DFT results

Compound & Symmetry & System & Theory & Remark & Result \\
\hline
amorphous InGaZnO4 with 6.9 OH/nm² & - & band of the W-O stretch of O bonded to Ga and W (mixed with the Ga-O stretch of O bonded to Ga and W; one mode per cell) at the reacting site before the step O-WF5* + H2O → O-WF4(OH)* + HF (earlier: WF6 binds at O-H and loses F as HF), A_cell = 1.2 nm² & rev-vdW-DF2 & not checked against measurements; one small patch, and a learned potential made the glass & surface-normal component of the infrared intensity per cell 33 km/mol \\
Si-I & - & Ru interstitial defect (Ru(i)), neutral charge state, spin magnetic moment 2 μ_B & GGA-PBEsol & from a small supercell, whose images affect the defect strongly & Ru–Si distance to the 4 nearest Si neighbors 2.45 angstrom; Ru–Si bond-stretching force constant (4 nearest Si neighbours) 4.3 eV/Å²; distance from Ru to each of its 5th through 10th closest Si neighbors 2.70 angstrom; bond-stretching force constant k between Ru and its 5th through 10th closest Si atoms 1.3 eV/Å² \\
zinc-blende GaAs & - & Na at the Ga position (Na(Ga)), total magnetic moment 1 μB for q = -1 and 0 μB for q = -2 & HISS & such values missed their lab check & effective vibrational energy ħΩ of the charge -1 state along the -1/-2 configuration coordinate 12 meV; E_rel (q = -2, from the q = -1 geometry) 0.29 eV; Huang–Rhys factor in charge state -2, starting from the geometry of charge state -1 25; effective vibrational energy ħΩ of the charge -2 state along the -1/-2 configuration coordinate 11 meV; emission FWHM at 0 K for electron capture in charge state -1 0.12 eV \\
indium zinc oxide (amorphous, 5 In per 1 Zn) & - & Zn atom (bonded to 4 O at 1.97 to 2.04 Å), undefected host, quenched structure no. 3 & r²SCAN & such values missed their lab check; a learned potential made the glass & ⁶⁷Zn quadrupole coupling constant (C_Q) 16.5 MHz; electric field gradient asymmetry parameter 0.37 \\
a free-standing (101) film of 6 cation layers cut from tetragonal (P42/nmc) ZrO2 & - & indexed on a 3.6 × 3.6 × 5.2 Å cell, with 2 H2O taken up on each face, doped with 1 Ge for Zr per 45 Å² cell, dopants in the second cation layer & r²SCAN+rVV10 & not checked against measurements; sensitive to the arrangement of H; the k-mesh can miss a band edge & IP (surface near the dopants) 7.07 eV; ionisation potential of the surface furthest from the dopants 6.82 eV; dopant-side electron affinity 2.49 eV; electron affinity of the far surface 2.25 eV; calculated E_g (counting any surface states) 4.6 eV \\
Ga dangling bond with three N back-bonds and added SH near the SiO2 interface on the polar faces of GaN & - & depth 0.6 Å in the GaN, Ga-polar (0001) face against SiO2, interface 1 & r²SCAN & one site in one model; a metastable level in HSE06; a lower structure may be missing; the passivant also bonds to other atoms; a nearby site is lower; a lower state of another sort isn't counted; its depth differs with its charge; the same calculation in HSE06 missed its lab check & trap energy E_T − E_V for the +2/+1 transition, with respect to the GaN valence band 0.27 eV \\
β-Ga2O3 & C2/m & Li on Ga's site next to Zr on Ga's site, in its lowest form at each charge & r²SCAN & the supercell may bias an open shell's anisotropy; not checked against measurements & algebraically smallest eigenvalue of P_ij, the elastic dipole tensor, in the +1 charge state with E_F at the valence-band edge (positive if the crystal expands) 8.7 eV; intermediate principal value of the elastic dipole tensor (positive = expansive) for charge state +1, Fermi level at the VBM 12.0 eV; highest principal component of the elastic dipole tensor, P_max (charge state +1, Fermi level at the valence band maximum, positive for expansion of the host) 12.7 eV \\
reaction MoCpN(CO)* → MoCpN* + CO* on Mo(110) precovered with 10.7 O per nm² & - & lateral cell area: 1.12 nm² & r²SCAN+rVV10//rev-vdW-DF2 & the same calculation in rev-vdW-DF2 missed its lab check on clean surfaces' barriers; the layer has a lower arrangement that the search missed; the barrier may be far too high, as the path may not begin at the reactant's lowest pose; the layer rearranges into a higher form than its reference, and a lower one may exist; the clean surface was searched harder than the layer; it binds differently on the clean surface & transition-state destabilisation relative to the clean surface, both energies referenced to the gas (positive = less stable) 2.15 eV \\
Si2CN4 & Aea2 & K at the Si position (K(Si)) & r²SCAN with HSE06 band edges & an unsure finite-size correction; such peaks were too low in GaN & free-to-bound emission peak (radiative electron capture, initial q = -2) 1.94 eV \\
NiSi2 & Fm-3m & Sn diffusing by the vacancy mechanism, Si-site substitutional–vacancy pair, vacancy also on the Si site & RPBE on r²SCAN geometries & not checked against measurements & solute–vacancy binding enthalpy at 0 K (positive when the pair is bound) 0.44 eV \\
Al(Me-amd) adsorbed on Cu(111) & - & Me-amd: N,N'-dimethylacetamidinate & rev-vdW-DF2 & - & minimum adsorbate–surface Al–Cu distance 2.42 angstrom; intra-adsorbate Al–N bond length 1.93 angstrom; maximum C-N bond length within the adsorbate 1.45 angstrom; intra-adsorbate Al–C bond length 2.34 angstrom; r(C–C) within the adsorbate 1.49 angstrom \\
isolated Ni adatom on Ta(110) under 1.5% biaxial compressive strain & - & - & transition-state theory on r²SCAN+rVV10 & not checked against measurements & single-path hopping rate in the most favorable direction at 25 °C 22000 s⁻¹; single-path hopping rate in the most favorable direction at 100 °C 870000 s⁻¹; single-path hopping rate in the most favorable direction at 250 °C 5.6e+07 s⁻¹; single-path hopping rate in the most favorable direction at 400 °C 5.7e+08 s⁻¹ \\
aqueous cleavage of the Si-O bond of Si(CH2CH2CF3)(CH3)2-OSiH3 (a cluster model of a silylated oxide or low-k film) by H3PO4 & - & direct reaction in 1 M etchant without forming an adduct, 3 extra explicit solvent waters & B3LYP-D4/C-PCM & this method missed its lab check & Gibbs free energy rise ΔG (25 °C, between the two barrier-defining points of ωB97M-V) 111.7 kJ/mol \\
fluorinated m-HfO2(-111) slab with 18.3 F atoms per nm² of surface & - & S atom (bonded to 2 H, and to Hf of the surface) of intact adsorbed H2S, coverage = 0.76/nm2 & r²SCAN ΔSCF on r²SCAN+rVV10 geometries & not checked against measurements; the surface is metastable, as it has a lower form; a bond of the surface opens & S 2p3/2 chemical shift referenced to the sulfur atom bonded to 2 H in the free H2S molecule 0.30 eV; initial-state S 2p3/2 chemical shift referenced to S bonded to 2 H atoms in the free H2S molecule 1.94 eV; final-state relaxation contribution to the S 2p3/2 chemical shift from sulfur bonded to 2 hydrogen atoms in the free H2S molecule -1.64 eV \\
gallium zinc oxide (amorphous, 2 Ga per 1 Zn) & - & O atom (neighbours Ga at 1.88 Å (which has 4 O), Ga at 1.88 Å (4 O), Ga at 2.03 Å (5 O); 3.34 Å from the defect) at an O vacancy (charge 0; the missing O was bonded to 2 Ga and 2 Zn; nearest metals Zn at 2.1 Å, Ga at 2.2 Å, Ga at 2.2 Å, Zn at 2.3 Å and Ga at 3.5 Å), broadening of 1 eV, energy axis shifted so the ZnO peak matches experiment & LAK with a full core hole on r²SCAN geometries & not checked against measurements; a learned potential made the glass & σ_peak (O K-edge absorption, 1st of 2 peaks) 1.24 Mb; O K-edge XANES peak height (absolute cross section, 2nd of 2 peaks) 0.84 Mb \\
SnF3-OSn(OH)3(aq) & - & prior to attack on the bond marked by the dash & B3LYP-D4/C-PCM & - & r(Sn–O_leaving) 1.921 angstrom \\
rearranged form of bare C54-TiSi2(001), after adsorbing 5.1 F per nm² & - & reaction 1/2 F2(g) → F(surface), 1.57 nm² cell & RPBE//r²SCAN+rVV10 & not checked against measurements; a rebuilt layer, which a real surface needn't reach & mean energy of reaction for building up this coverage from zero -4.18 eV; average reaction energy from 3.8 per nm² to this coverage -4.12 eV \\
OsAl & Pm-3m & Li diffusing by the vacancy mechanism, at an Al lattice site with a paired Al vacancy, rich limits bounded by the pure elements or by spontaneously forming vacancies, no competing compounds included & RPBE on r²SCAN geometries & the same calculation in r2SCAN missed its lab check; a lower, disordered structure isn't counted; a lower path may be missing; diffusion in real samples may be far faster & Q with thermal equilibrium vacancies (Os-rich limit) 4.88 eV; Q with thermal equilibrium vacancies (Al-rich limit) 5.60 eV \\
SiH2Cl2 adsorbed on AlN(0001), with OH on three in four of the top Al atoms and H2O on the rest & - & coverage 1.00 per nm², intact & RPBE-D3//r²SCAN+rVV10 & not checked against measurements; the slab has an unscreened polarization field; the surface is metastable, as it has a lower form; at best metastable, as a reacted form is lower in r2SCAN+rVV10; a bond of the surface opens & adsorbate binding energy E_b (more negative = stronger binding) -0.27 eV \\
O substituted for the threefold-coordinated N of a dangling bond backed by three Ga, near the HfO2/GaN(0001) interface & - & depth 1.3 Å in the GaN, N-polar (000-1) face against HfO2, interface 2 & HISS & one site in one model; not checked against measurements & passivation reaction energy (exothermic negative), exchanging atoms with O2 and N2 gas molecules, Fermi level at mid-gap of GaN -4.05 eV \\
baddeleyite (ZrO2) & - & Mg–F defect pair (Mg(Zr)–F(O)), charge 0, spin 1/2, on the O site with 3 Zr at a mean 2.09 Å, about C1 symmetry, nucleus: Zr with 7 O at 2.03 to 2.26 Å, 2.2 Å from the atom with the most spin & HSE & this charge is never the stable one; the isotropic part is numerically unsure by about 3 MHz; the isotropic part lacks core polarization & ⁹¹Zr Fermi contact term A_iso 11.3 MHz \\
hexagonal La2O3 & P-3m1 & Ge on La's site next to N on O's site, charge +3, spin 1/2, on the O site with 4 La at a mean 2.39 Å, about C1 symmetry, nucleus: O with 1 N at 1.35 Å and 5 La at 2.76 to 3.17 Å, 1.35 Å from the atom with the most spin & HSE & - & local p-channel spin population (PAW-sphere projection) 0.239 electrons \\
splitting of the Si–Si bond of the SiGe model cluster SiH2(OH)-Si(SiH3)2GeH3 in water with HF2⁻ as the etching species & - & associative pathway, 3 additional explicit waters, etchant concentration 1 mol/L & B3LYP-D4/C-PCM & this method missed its lab check; rough, as its top isn't a saddle & Gibbs free energy rise ΔG (25 °C, between the two barrier-defining points of ωB97M-V) 63.5 kJ/mol \\
near-interface V_O, amorphous Al2O3 on 1L WSe2 & - & at a depth of 2.1 Å in amorphous Al2O3 from interface 2, 3-fold coordinated by Al & HISS & one site in one model; one charge is only metastable; the same calculation in HSE06 missed its lab check & E(+1/0) − E_v, 1L-WSe2 -0.22 eV \\
amorphous SiO2 bearing 2.1 trimethylsiloxy groups and 2.1 OH groups per nm² & - & etch step (*O)3Si(OSi(CH3)3) + HF(g) + HF(g) → (*O)3SiF + HF(g) + Si(CH3)3(OH)(g) (HF replacing OSi(CH3)3, with a second HF as the proton's relay), four-coordinate Si site, Si-O = 1.59/1.61/1.65/1.65 Å in the initial state, 1.59 Å bond dissociates, 1.45 nm² periodic cell & rev-vdW-DF2//r²SCAN+rVV10 & not checked against measurements; one patch of a glass that a learned potential made; one site of one small amorphous model & energy of co-adsorption of both molecules prior to reaction (exothermic negative) -0.90 eV \\
shorted capacitor with a tetragonal BaTiO3 (001) ferroelectric layer (P4mm) on SrRuO3(001) with SrO termination and under Pt(001) & - & 17 cation planes terminated by TiO2, cubic perovskite SrRuO3 and fcc Pt electrodes strained to the film, abrupt, single domain, P pointing away from the top electrode, planes numbered from the top electrode & r²SCAN+rVV10 & not checked against measurements & polar cation–anion offset (out of plane, cation plane no. 1) 0.05 angstrom; polar cation–anion offset (out of plane, cation plane no. 2) 0.12 angstrom; polar cation–anion offset (out of plane, cation plane no. 3) 0.13 angstrom; polar cation–anion offset (out of plane, cation plane no. 4) 0.12 angstrom; polar cation–anion offset (out of plane, cation plane no. 5) 0.13 angstrom; polar cation–anion offset (out of plane, cation plane no. 6) 0.12 angstrom \\
wurtzite AlN alloyed with Zn and Ti at 16.7% and 16.7% of the cation sites, respectively & - & (0001) film, -3% biaxial strain, Al32Zn8Ti8N48 SQS cell, homogeneous polarization switching via the h-BN-like structure & DFT-LDA & not checked against measurements & polarization reversal barrier 542.8 meV per formula unit; reaction energy of polarization switching, E_final − E_initial, without dopant rearrangement -2.0 meV per formula unit; P_s along c (ΔP/2) 146.0 μC/cm2 \\
WOF3I + HI → WOF2I2 + HF (gas-phase protonolysis) & - & - & r²SCAN-D4//ωB97X-D3(BJ) & the same calculation in ωB97M-V missed its lab check on transition metals' reaction enthalpies & molar reaction enthalpy Δ_rH at T = 298 K 32.7 kJ/mol \\
amorphous In-Ga-Zn oxide (In:Ga:Zn = 2:3:1) & - & O atom (bonded to 3 In and 1 Ga; 2.55 Å from the defect) at an O vacancy holding one H (charge +1; as H on metal; the missing O was bonded to 3 In and 1 Ga; nearest metals In at 2.3 Å, In at 2.4 Å, Ga at 2.4 Å, In at 2.5 Å and Ga at 2.8 Å) & r²SCAN & such values missed their lab check; a learned potential made the glass & NQCC C_Q for ¹⁷O 2.81 MHz; electric field gradient asymmetry parameter 0.29 \\
AlCl-covered Al/Ru-terminated RuAl(110) & - & lateral cell area: 1.01 nm² & rev-vdW-DF2 & - & WF at 1.0 per nm² 5.37 eV; mean atoms-in-molecules (Bader) net charge per adsorbate at 1.0 per square nanometre 0.88 e; WF at 7.9 per nm² 5.65 eV; mean atoms-in-molecules (Bader) net charge per adsorbate at 7.9 per square nanometre 0.99 e; WF at 8.9 per nm² 5.58 eV; mean atoms-in-molecules (Bader) net charge per adsorbate at 8.9 per square nanometre 1.01 e \\
anatase (TiO2) & - & Y at the Ti position (Y(Ti)), charge 0, spin 1/2, about C2v symmetry, nucleus: O with 2 Ti at 2.14 Å and 1 Y at 2.33 Å, with the most spin & PBEsol on HSE06 geometries & a lower, rearranged state exists & a_iso(¹⁷O) -26.5 MHz; anisotropic part b of the ¹⁷O hyperfine interaction (A∥ = a_iso + 2b) -104 MHz; ¹⁷O NQCC -11.0 MHz; spin-up minus spin-down electron count in the atom's Voronoi cell 0.719 electrons \\
YCoGe2 & Cmcm & averaged over orientations, single crystal with fully diffuse surfaces & RPBE + a Boltzmann size-effect model & not checked against measurements; its bulk resistivity comes from a calculation that missed its lab check & electrical resistivity at T = 295 K for a square cross-section interconnect line with 5 nm width 76.2 μΩ-cm; electrical resistivity at T = 295 K for a square cross-section interconnect line with 10 nm width 55.1 μΩ-cm; electrical resistivity at T = 295 K for a square cross-section interconnect line with 20 nm width 44.8 μΩ-cm; electrical resistivity at T = 295 K for a square cross-section interconnect line with 50 nm width 39.1 μΩ-cm \\